r2SCAN meta-GGA gives NiAs-type ScTe (P63/mmc, #194) (-2.4% uniaxial strain along [0001]) a volume of 25.7 Å³/atom.